When the recoil ejection of AlO from the surface of initially bare Al(111), then modified (added O: 21.8 per nm²) (kick along the outward normal to the group AlO as a whole with ligands that it shared with its neighbours, which has 4 Al-Al, 3 Al-O and 2 O-Al bonds to the surface and whose Al lies 0.66 Å below the highest atom, 0.83 nm² cell at 0 K, one trajectory after a recoil of 15.28 eV) is calculated with r²SCAN molecular dynamics, the net restoring force F acting on the recoiling AlO at 6.63 fs is 4.51 eV/Å, the net restoring force F acting on the recoiling AlO at 13.69 fs is 4.48 eV/Å, the net restoring force F acting on the recoiling AlO at 20.09 fs is 5.17 eV/Å, the net restoring force F acting on the recoiling AlO at 28.7 fs is 4.81 eV/Å, the net restoring force F acting on the recoiling AlO at 39.49 fs is 3.47 eV/Å and the net restoring force F acting on the recoiling AlO at 50.92 fs is 2.14 eV/Å.